First-principles data

compound & space group & system & method & remark & result \\
\hline
beta-Ga2O3 & C2/m & Ca on Ga's site next to a vacancy of O, on the O site with 3 Ga neighbours at a mean 1.91 Å and the Ga site with 6 O neighbours at a mean 2.00 Å, net spin 1 μB at charge +2 and 0 μB at charge +1, in a metastable form at charge +2 & r2SCAN & one charge would lose its carrier to a band; this method missed its lab check & transition level above valence band (+2/+1) -0.31 eV; transition level below conduction band (+2/+1) 3.33 eV \\
perovskite compound LaLuO$_3$ & - & (111) film at 0% biaxial strain, space group Pnma, pseudocubic axes a ≤ b ≤ c & LDA & not checked against measurements & lattice constant a 4.086 Å; lattice constant b 4.086 Å; lattice constant c 4.120 Å; volume per formula unit 68.80 Å³; mean bond angle at the anions that join octahedra 142.7 degrees; largest deviation of a cell angle from 90° 0.5 degrees \\
clean α-Al$_2$O$_3$(0001) surface & - & Cl atom (in Cl2Si; bonded to Si, and to Al of the surface; Cl-Si 2.35 Å, Cl-surface Al 2.28 Å) of the adsorbed product of the step SiCl3* → SiCl2* + Cl* (earlier: Si2Cl6 dissociates at its bond to SiCl3; SiCl3 = trichlorosilyl), adsorption density 0.73 nm⁻² & PBEsol ΔSCF on r²SCAN+rVV10 geometries & its lab check passed, but had no case like this; the product may have lower forms & core-level Cl 2p3/2 binding energy (from the vacuum level of the adsorbate-free surface, calibrated to one measured line) 205.18 eV \\
aqueous oxidation of the Si-Ge bond of Si(OH)-Ge at a corner of a ten-atom cage cut from silicon and capped with H, as on a (111) face, with Si elsewhere (a cluster model of SiGe) by H2O2 & - & stepwise oxidative pathway, 1 M etchant, 3 added explicit waters & ωB97M-V/SMD//B3LYP-D4 & this method missed its lab check & electronic energy of the reactant complex relative to the separated reactants -41.9 kJ/mol; electronic energy of the first transition state relative to the separated reactants (Si-O forms and H transfer) 18.2 kJ/mol; electronic energy of the first intermediate relative to the separated reactants (adduct) 14.9 kJ/mol; electronic energy of the second transition state relative to the separated reactants (H transfer) 29.6 kJ/mol; electronic energy of the second intermediate relative to the separated reactants (adduct) 13.6 kJ/mol; electronic energy of the third transition state relative to the separated reactants (Ge-O forms, Si-Ge breaks, O-O breaks and 3 H transfers) 38.4 kJ/mol \\
a-InGaZnO$_4$ (cooling rate 270 K/ps) & - & Ga atom (with a share of the trapped electrons; neighbours O at 1.86, 1.86 and 1.87 Å; nearest metal Zn at 2.53 Å; 1.71 Å from the defect) at an O vacancy with one H 2.1 Å away (charge -1; as H on metal; the missing O was bonded to 1 Ga and 3 Zn; the metals nearest to the vacant site are Ga at 1.7 Å, Zn at 1.8 Å, Zn at 2.0 Å, Zn at 2.6 Å and Zn at 2.7 Å) & HSE06 on r²SCAN geometries & such values missed their lab check; a learned potential made the glass; it may ionize in a larger cell; metals trap two of the electrons, and in HSE06 such forms are almost never as stable as charge +1; includes a lasting rearrangement of the glass; the sign means little, as η is near 1 & quadrupole coupling C_Q of ⁷¹Ga 6.6 MHz; field-gradient asymmetry η 0.64 \\
bilayer of H-WSTe (S-W-Te from the bottom) in AbA BaB stacking & - & site order: bottom to top, uppercase = anion & rev-vdW-DF2 & not checked against measurements; rough, as the gap is nearly or fully closed; sensitive to the choice of valence shells & interlayer spacing between the facing atomic planes 3.222 Å \\
SiH2CH3 adsorbed on Si-terminated NbSi2(10-12) precovered with 7.8 CH3 per nm² & - & 1.53 nm² cell & rev-vdW-DF2 & this method missed its lab check on clean surfaces; the surface itself rearranges; the layer rearranges into a higher form than its reference, and a lower one may exist; an adsorbed state may be short-lived; may include a further rebuilding of the surface & formation energy (against CH4(g), SiH4(g) and H2(g)) 0.22 eV; change in adsorption energy from the clean surface (positive if weaker) 1.07 eV \\
IrAl & Pm-3m & Zn migration by the vacancy mechanism, on Ir's site, paired with a vacancy of Ir & RPBE on r²SCAN geometries & the same calculation in r2SCAN missed its lab check; an upper bound & activation energy of diffusion at a fixed vacancy concentration 4.28 eV \\
ZrC & #225 & vacancy-mediated Ta diffusion, substituting for Zr, as a complex with a vacant Zr site & r2SCAN & - & Bader charge of Ta (at the transition state) 1.86 e; magnetic moment of Ta (at the transition state) 0 μB; relaxation volume (at the transition state) 8.5 Å³; shortest Ta-C distance (at the transition state) 2.00 Å \\
gaseous ZnEt(OMe) & - & name: ethyl(methoxo)zinc & G0W0@ωB97X-D3(BJ)//ωB97X-D3(BJ) & not checked against measurements & binding energy of occupied level 14 (counted from the highest, with levels of like energy grouped) 21.6 eV; binding energy of occupied level 15 (counted from the highest, with levels of like energy grouped) 24.0 eV; binding energy of occupied level 16 (counted from the highest, with levels of like energy grouped) 29.5 eV \\
HfO2 & Pca21 & F on O's site next to Y on Hf's site, charge -1, spin 1/2, on the O site with 3 Hf at a mean 2.10 Å, about C1 symmetry, nucleus: Hf with 7 O at 2.06 to 2.22 Å, 3.38 Å from the atom with the most spin & r²SCAN on HSE06 geometries & hardly checked against measurements for such a metal; this charge is never the stable one; the electron may be partly the host's own; the orbital term is left out, and may be large; the isotropic part lacks core polarization & isotropic ¹⁷⁷Hf hyperfine coupling a 27.0 MHz; axial ¹⁷⁷Hf hyperfine coupling b (A∥ = a + 2b) -0.90 MHz \\
gaseous LaCl3(PH3) & - & name: trichloro(phosphine)lanthanum & binary-encounter-Bethe (BEB) theory on G0W0 levels//ωB97X-D3(BJ) & not checked against measurements & electron-impact ionization rate coefficient (Maxwellian electrons, kT = 2 eV) 5.7e-16 m³/s; electron-impact ionization rate coefficient (Maxwellian electrons, kT = 3 eV) 5e-15 m³/s; electron-impact ionization rate coefficient (Maxwellian electrons, kT = 5 eV) 3.3e-14 m³/s; electron-impact ionization rate coefficient (Maxwellian electrons, kT = 10 eV) 1.6e-13 m³/s \\
aqueous Ge–Si oxidation reaction between H$_2$O$_2$ and the GeH$_2$F–SiH$_3$ molecular cluster model of SiGe & - & explicit solvation by 3 extra H2O, etchant conc. 1 M, nonconcerted oxidation, alternate mechanism to the lowest found & r²SCAN-D4/SMD//B3LYP-D4 & this method missed its lab check; ωB97M-V's barriers for Ge and SiGe are far above those from measured etch rates & Gibbs energy barrier at 25 °C (largest rise from the reactants or any minimum reached first) 91.9 kJ/mol \\
bare rutile SnO2(110) & - & C atom (in C5H7O2; bonded to O and 2 C; one of 2 alike) of reacted acetylacetone (enol) (split into C5H7O2 (on Sn) and H (on O)), coverage 0.78 per nm² & r²SCAN+rVV10 & other products may be lower & bond length C-O 1.30 Å; shortest bond length C-C 1.39 Å; longest bond length C-C 1.49 Å; height above the adsorbate-free surface's top heavy atom 1.5 Å \\
bare RuAl(110) & - & ordered monolayer of the alkyne C14H26 (R-C≡CH → RCC* + ½ H2, R = dodecyl), 5.32 molecules per nm², 2 per cell & r²SCAN+rVV10 on rev-vdW-DF2 geometries & not checked against measurements; r2SCAN+rVV10's magnetism here may be an artefact & reaction energy per molecule (from the uncoated surface and the gas, negative if favourable) -3.13 eV; work function of the uncoated surface 4.81 eV \\
4H-SiC & - & pair made of O incorporated on the C sublattice and Mg incorporated on the Si sublattice, 4H polytype, charge +1, spin 1/2, on the hexagonal site of C and the quasi-cubic site of Si, about C1 symmetry, nucleus: Si with 4 C at 1.85 to 1.89 Å, 1.85 Å from the atom with the most spin, the lower in isotropic coupling's size of 2 such & PBEsol on HSE06 geometries & the isotropic part lacks core polarization & isotropic ²⁹Si hyperfine coupling a 16.0 MHz; axial ²⁹Si hyperfine coupling b (A∥ = a + 2b) 0.34 MHz \\
trisilylamine adsorbed on a free monolayer of WS2 & - & molecularly adsorbed at 0.72 per nm² & HSE06-D3//r²SCAN+rVV10 & not checked against measurements & adsorption energy (negative if bound) -0.84 eV \\
Ta2N & P-3m1 & free-standing 1.08 nm diameter [2-1-10] nanowire, 21 atoms per repeat, as Ta14N7 & PBEsol on rescaled r²SCAN geometries & this method missed its lab check on elements' work functions & work function 4.25 eV \\
Ir & #225 & substitutional Sc atom & r2SCAN & - & Bader charge of Sc 1.60 e; magnetic moment of Sc 0 μB; relaxation volume 3.0 Å³; shortest Sc-Ir distance 2.73 Å \\
HfZrO4 & Pc & Ti on Hf's site next to Y on Zr's site, polar orthorhombic phase, Hf and Zr in alternate (001) planes, charge 0, spin 1/2, about C1 symmetry, nucleus: O with 1 Ti at 2.03 Å, 1 Hf at 2.11 Å, 1 O at 2.23 Å and 1 Y at 2.38 Å, with the most spin & PBEsol on HSE06 geometries & a lower, rearranged state exists & isotropic ¹⁷O hyperfine coupling a -38.8 MHz; axial ¹⁷O hyperfine coupling b (A∥ = a + 2b) -65.6 MHz; quadrupole coupling eQVzz/h of ¹⁷O -6.04 MHz; net spin on the atom (in its Voronoi cell) 0.431 electrons \\
PtAl & P213 & free-standing 1.22 nm thick (100) film, 10 atomic layers, both faces Al/Pt-terminated and cut 0.92 Å above the next Al/Pt layer, with 4.2 H atoms/nm² adsorbed in an ordered layer on the top face, 300 K, current along the more conductive in-plane <100> axis & PBEsol + non-self-consistent spin-orbit coupling on rescaled r²SCAN geometries & not checked against measurements & ballistic conductance per width (Fermi level shifted by -0.2 eV) 4.92 G₀/nm; ballistic conductance per width (Fermi level shifted by -0.1 eV) 4.57 G₀/nm; ballistic conductance per width (Fermi level shifted by +0.1 eV) 4.62 G₀/nm; ballistic conductance per width (Fermi level shifted by +0.2 eV) 4.37 G₀/nm \\
transition structure of the aqueous acid hydrolysis (H$_3$O⁺) of W-O in the WO$_2$(OH)-OWO$_2$OH model cluster of WO$_3$ & - & 6 further explicit waters, etchant at 1 mol/L, hydrolysis; at this point: W-O breaks & ωB97M-V/SMD//B3LYP-D4 & - & W-O Wiberg bond order (bond to the leaving group) 0.05; intrinsic atomic orbital charge on the central W 2.10 e; intrinsic atomic orbital charge on the leaving O -0.69 e \\
SnF$_4$(001) facet & - & ligand transfer F* + Ga(CH3)3 → CH3* + GaF(CH3)2, which hands CH3 to a top Sn atom (originally bonded to 6 F), periodic surface cell, 1.65 nm² in area & r²SCAN+rVV10 & - & zero-point correction to the transition-state energy (relative to the separated reactants) 0.08 eV; zero-point correction to the reaction energy (from the separated reactants to the separated products) 0.04 eV \\
(50-51) twin interface in TaN (WC type) & - & - & RPBE & not checked against measurements; a lower structure may exist & grain boundary energy 2.279 J/m² \\